Simulation summary

[PBEsol on HSE06 geometries] cubic Y2O3 (Ia-3), Hf on Y's site next to Zr on Y's site, charge +1, spin 1/2, on the Y site with 6 O at a mean 2.28 Å and the Y site with 6 O at a mean 2.28 Å, about C1 symmetry, nucleus: Hf with 6 O at 2.09 to 2.13 Å, part of the defect, 4.04 Å from the atom with the most spin: N↑ − N↓ in the atom's Voronoi cell = 0.010 electrons
[r2SCAN on HSE06 geometries] zinc blende Si₀.₅Ge₀.₅ (F-43m), nickel incorporated on the silicon sublattice (Ni_Si), an ordered alloy, charge -2, spin 1, about C3v symmetry, nucleus: Ge with 4 Si at 2.40 to 2.41 Å, 6.05 Å from the atom with the most spin, mean of 6 alike: N↑ − N↓ in the atom's Voronoi cell = 0.022 electrons